r2SCAN+rVV10 run on Tl2GeBr4Cl2 in Imm2 finished: crystal density = 5.73 g/cm^3, formation energy ΔE_cp relative to the most competing phases = 31 meV per atom, cohesion energy = 2.80 eV per atom
DFT-PBE run on LuCu5S4 in No. 11 finished: crystal density = 5.97 g/cm^3, formation energy ΔE_cp relative to the most competing phases = 56 meV per atom, cohesion energy = 3.97 eV per atom; vs measured: LuCu5S4 (hexagonal Cu5RTe4 type): density = 5.6 g/cm³ (X-ray density)
r2SCAN+rVV10 run on PbCuO2 in No. 74 finished: crystal density = 9.02 g/cm^3, formation energy ΔE_cp relative to the most competing phases = 18 meV per atom, cohesion energy = 4.25 eV per atom
DFT-r2SCAN run on AcCdInO4 in No. 14 finished: crystal density = 8.36 g/cm^3, formation energy ΔE_cp relative to the most competing phases = 72 meV per atom, cohesion energy = 4.90 eV per atom
DFT-r2SCAN run on Ba2SiSe4 in No. 11 finished: crystal density = 4.76 g/cm^3, cohesion energy = 4.40 eV per atom; vs measured: density = 4.9 g/cm³ (monoclinic, calculated from X-ray cell)
DFT-r2SCAN run on Tl4WO5 in I4 finished: crystal density = 9.85 g/cm^3, formation energy ΔE_cp relative to the most competing phases = -3 meV per atom, cohesion energy = 4.49 eV per atom
DFT-r2SCAN run on ReMnGe3 in P-4c2 finished: crystal density = 9.86 g/cm^3, formation energy ΔE_cp relative to the most competing phases = 107 meV per atom, cohesion energy = 4.44 eV per atom, D(E_F) = 0.21 per eV per atom
r2SCAN+rVV10 run on Zr2CCl2 in No. 166 finished: crystal density = 4.88 g/cm^3, cohesion energy = 6.20 eV per atom, D(E_F) = 0.152 per eV per atom